Calculated properties

α-cristobalite SiO2(101) slab bearing 4.9 single silanols (≡Si-OH) per square nanometer of surface, band of the Si-O stretch of OH bonded to Hf and Si (one mode per cell) at the reacting site before the step O-HfI3* + H → O-HfI2* + HI (earlier: HfI4 binds at O-H and loses I as HI), lateral cell size 1.6 nm² by PBEsol (remark: such values missed their lab check in r2SCAN+rVV10; less sure, as it couples to atoms that were held) => harmonic wavenumber 796 cm-1